With r2SCAN meta-GGA, we obtain for Al$_{2}$NiPd (P4/mmm, No. 123) a ρλ figure of merit along the worst transport axis of 8.40 ×10⁻¹⁶ Ω m².
Calculations on CHf$_{2}$Zn (R-3m, No. 166) with r2SCAN meta-GGA yield a ρλ figure of merit along the worst transport axis of 23.8 ×10⁻¹⁶ Ω m².
Calculations on Rh$_{5}$Zn (P4/mmm, No. 123) with r2SCAN meta-GGA yield a ρλ figure of merit along the worst transport axis of 8.38 ×10⁻¹⁶ Ω m².
With r2SCAN meta-GGA, we obtain for AlFeLa$_{2}$ (Cm, No. 8) a ρλ figure of merit along the worst transport axis of 50.7 ×10⁻¹⁶ Ω m² and a degree of transport spin polarisation of 27 %.
With r2SCAN meta-GGA, we obtain for K5TeO6 (C2/m) a ρλ figure of merit along the worst transport axis of 185 ×10⁻¹⁶ Ω m² and a degree of transport spin polarisation of -100 %.
Calculations on AuRh$_{4}$Sc$_{5}$ (P4/mmm, No. 123) with r2SCAN meta-GGA yield a ρλ figure of merit along the worst transport axis of 19.6 ×10⁻¹⁶ Ω m².
With r2SCAN meta-GGA, we obtain for MgPd$_{9}$Zr$_{2}$ (P4/mmm, No. 123) a ρλ figure of merit along the worst transport axis of 36.0 ×10⁻¹⁶ Ω m².
With r2SCAN meta-GGA, we obtain for C$_{3}$Ga$_{3}$W$_{2}$Zr$_{4}$ (C2/c, No. 15) a ρλ figure of merit along the worst transport axis of 51.6 ×10⁻¹⁶ Ω m².
Calculations on YPd2Au4 (I4/mmm) with r2SCAN meta-GGA yield a ρλ figure of merit along the worst transport axis of 23.9 ×10⁻¹⁶ Ω m².
With r2SCAN meta-GGA, we obtain for Y4MgIn3 (I4/mmm) a ρλ figure of merit along the worst transport axis of 29.4 ×10⁻¹⁶ Ω m².
Calculations on CaGaZn$_{2}$ (Amm2, No. 38) with r2SCAN meta-GGA yield a ρλ figure of merit along the worst transport axis of 25.2 ×10⁻¹⁶ Ω m².
With r2SCAN meta-GGA, we obtain for As$_{2}$EuNi (Cmcm, No. 63) a ρλ figure of merit along the worst transport axis of 76.1 ×10⁻¹⁶ Ω m².
Calculations on La$_{3}$P$_{2}$S (P-3m1, No. 164) with r2SCAN+rVV10 yield a ρλ figure of merit along the worst transport axis of 31.0 ×10⁻¹⁶ Ω m².
With r2SCAN meta-GGA, we obtain for CuLa$_{2}$Pt$_{3}$Si$_{4}$ (P-4m2, No. 115) a ρλ figure of merit along the worst transport axis of 25.5 ×10⁻¹⁶ Ω m².
Calculations on Al$_{3}$MgRh (Pnma, No. 62) with r2SCAN meta-GGA yield a ρλ figure of merit along the worst transport axis of 27.0 ×10⁻¹⁶ Ω m².
Calculations on YMgGa2 (P4/mmm) with r2SCAN meta-GGA yield a ρλ figure of merit along the worst transport axis of 16.6 ×10⁻¹⁶ Ω m².
With r2SCAN meta-GGA, we obtain for Ba6Au5Sn (Immm) a ρλ figure of merit along the worst transport axis of 30.2 ×10⁻¹⁶ Ω m².
With r2SCAN meta-GGA, we obtain for Au$_{2}$CuMn (I4/mmm, No. 139) a ρλ figure of merit along the worst transport axis of 11.6 ×10⁻¹⁶ Ω m².
Calculations on NiRhZn$_{4}$ (C2/m, No. 12) with r2SCAN meta-GGA yield a ρλ figure of merit along the worst transport axis of 19.0 ×10⁻¹⁶ Ω m².
With r2SCAN meta-GGA, we obtain for Al$_{2}$GaSrZn (Imm2, No. 44) a ρλ figure of merit along the worst transport axis of 38.2 ×10⁻¹⁶ Ω m².
With r2SCAN meta-GGA, we obtain for RhSi$_{2}$Y (Cmcm, No. 63) a ρλ figure of merit along the worst transport axis of 33.7 ×10⁻¹⁶ Ω m².
Calculations on ScNiSn (Pnma) with r2SCAN meta-GGA yield a ρλ figure of merit along the worst transport axis of 28.1 ×10⁻¹⁶ Ω m².
Calculations on Cu$_{5}$Ir$_{5}$La$_{2}$ (Pmmm, No. 47) with r2SCAN meta-GGA yield a ρλ figure of merit along the worst transport axis of 31.9 ×10⁻¹⁶ Ω m².
With r2SCAN+rVV10, we obtain for BiSn (C2/m, No. 12) a ρλ figure of merit along the worst transport axis of 11.2 ×10⁻¹⁶ Ω m².
Calculations on Mg2ZrAl (P4/mmm) with r2SCAN meta-GGA yield a ρλ figure of merit along the worst transport axis of 23.1 ×10⁻¹⁶ Ω m².
Calculations on Ag$_{6}$InMg$_{2}$ (P4$_{2}$/mnm, No. 136) with r2SCAN meta-GGA yield a ρλ figure of merit along the worst transport axis of 12.6 ×10⁻¹⁶ Ω m².
With r2SCAN meta-GGA, we obtain for Gd$_{4}$Si$_{5}$Zn$_{3}$ (Pmm2, No. 25) a ρλ figure of merit along the worst transport axis of 38.2 ×10⁻¹⁶ Ω m².
With r2SCAN meta-GGA, we obtain for BiC$_{2}$Ti$_{4}$Zn (P-6m2, No. 187) a ρλ figure of merit along the worst transport axis of 39.5 ×10⁻¹⁶ Ω m².
Calculations on RhSr$_{2}$Zn$_{2}$ (C2/m, No. 12) with r2SCAN meta-GGA yield a ρλ figure of merit along the worst transport axis of 45.5 ×10⁻¹⁶ Ω m².
With r2SCAN meta-GGA, we obtain for Au$_{2}$Ta$_{2}$V (I4/mmm, No. 139) a ρλ figure of merit along the worst transport axis of 18.9 ×10⁻¹⁶ Ω m².
Calculations on Cu$_{4}$Sc (I4/m, No. 87) with r2SCAN meta-GGA yield a ρλ figure of merit along the worst transport axis of 15.4 ×10⁻¹⁶ Ω m².
Calculations on La$_{4}$PTe$_{3}$ (Cmmm, No. 65) with r2SCAN+rVV10 yield a ρλ figure of merit along the worst transport axis of 35.3 ×10⁻¹⁶ Ω m².